Simulation summary

hybrid DFT (HSE06) gives K$_2$Te (potassium telluride) [Cmcm, #63] a calculated bandgap of 1.93 eV.